[detailed balance with unit sticking on r2SCAN+rVV10//rev-vdW-DF2] AlH2I adsorbed on the Cu(111) surface (remark: the same calculation in rev-vdW-DF2 missed its lab check on binding energies): log10 of the desorption rate constant in s⁻¹ (200 °C) = -8.9, log10 of the desorption rate constant in s⁻¹ (300 °C) = -4.5, log10 of the desorption rate constant in s⁻¹ (400 °C) = -1.5
[detailed balance with unit sticking on r2SCAN+rVV10//rev-vdW-DF2] AlH2(acac) adsorbed on Al/Ni-terminated NiAl(110), acac: acetylacetonate (remark: the same calculation in rev-vdW-DF2 missed its lab check on binding energies): log10 of the desorption rate constant in s⁻¹ (200 °C) = -6.9, log10 of the desorption rate constant in s⁻¹ (300 °C) = -2.6, log10 of the desorption rate constant in s⁻¹ (400 °C) = 0.4